First-principles data

We ran ωB97X-D3(BJ) on the gas-phase ligand exchange Ru(C2H5)Cp(CO)2 + SiH2Cl2 → RuHCp(CO)2 + SiHCl2CH2CH3 and found that its d(Ru–H) of the new bond in the first product is 1.58 Å, its Mayer bond order between the newly bonded Ru and H atoms in the first product is 0.82, its q_Ru (Hirshfeld, product 1) is 0.26 e, its length of the newly formed Si–C bond in the second product is 1.85 Å, its MBO of the newly formed Si–C bond in product 2 is 1.10 and its Hirshfeld charge at the Si center of the second product is 0.36 e. When Rh(CO)2 adsorbed on Al/Rh-terminated RhAl(110) is calculated with RPBE//rev-vdW-DF2 (remark: the same calculation in rev-vdW-DF2 missed its lab check), the ΔE_form (ref. Rh(s), CH₄(g), H₂O(g), H₂(g)) is 2.83 eV. When Lu-doped layered hexagonal GaN (41.7% of cation sites, layers held flat) (stress-free, one quasi-random Ga28Lu20N48 cell) is calculated with r2SCAN+rVV10, the average volume per cation is 25.78 Å³ and the axial ratio is 1.308. When a Zn atom (bonded to 4 O; 3.86 Å from the defect) at an O vacancy holding one H (charge +1; as H on metal; the missing O was bonded to 1 In and 2 Zn; nearest metals Zn at 1.8 Å, Zn at 1.9 Å, In at 2.8 Å, Zn at 2.8 Å and Zn at 3.3 Å) in amorphous In-Ga-Zn oxide (In:Ga:Zn = 1:1:2) is calculated with HSE06 on r2SCAN geometries (remark: such values missed their lab check; a learned potential made the glass), the ⁶⁷Zn C_Q is -22.0 MHz. We ran r2SCAN + transition-state theory with r2SCAN vibrations on interstitial Si in NiSi (Pnma) (remark: this method missed its lab check on diffusion in compounds; its lowest form is Si on Ni's site plus Ni interstitial) and found that its base-10 logarithm of the a-axis defect diffusivity in cm²/s at 300 °C is -15.9. When interstitial Fe in monoclinic HfO2 (P21/c) (charge -1, spin 1/2, about C1 symmetry, nucleus: O with 4 Hf at 2.18 to 2.26 Å and 1 Fe at 2.20 Å, 2.2 Å from the atom with the most spin) is calculated with HSE, the ¹⁷O hyperfine coupling (Axx + Ayy + Azz)/3 is -40.1 MHz, the axial component of the ¹⁷O hyperfine tensor, (A∥ − A_iso)/2 is -5.75 MHz, the e²qQ/h for ¹⁷O is -1.12 MHz, the ηQ is 0.59, the net unpaired spin inside the atomic Voronoi polyhedron is 0.024 electrons and the l = 0 projected spin population in the atom's PAW sphere is 0.004 electrons. We ran HSE on a stack of amorphous ZrO2 on amorphous Al2O3 (interface 2) (remark: one small model of the interface; this method missed its lab check) and found that its EV(a-ZrO₂) − EV(a-Al₂O₃) is -0.40 eV and its ΔEC = EC(a-Al₂O₃) − EC(a-ZrO₂) is 0.77 eV. We ran r2SCAN on r2SCAN+rVV10 geometries on a C atom (in C4H9S; bonded to 2 H, C and S) of reacted BuSH (split into C4H9S (on Ru) and H (on Ru)) on adsorbate-free Ru (0001) facet (coverage 0.99 per nm²) (remark: other products may be lower) and found that its Bader charge on C in the ground state is -0.12 e, its final-state partial charge on C from Bader analysis, including the charge of the core hole is -1.05 e and its increase in the adsorbate's Bader electron population with the core hole (an overestimate of the charge transfer) is 0.71.